Simulation summary

formula  symmetry  functional  remark  result
CuReO4 (copper(I) perrhenate)  #110  DFT-r2SCAN  -  C33 56.64 GPa; C44 12.86 GPa; polycrystalline Poisson's ratio ν (Hill average) 0.391; longitudinal sound speed in the polycrystalline material 3.183 km/s; shear sound speed (polycrystalline) 1.348 km/s; ΘD (elastic) 184.5 K
tetragonal BaCu2S2  -  DFT-PBEsol  without LO-TO splitting  maximum zone-center phonon frequency (no LO-TO splitting) 301 cm^-1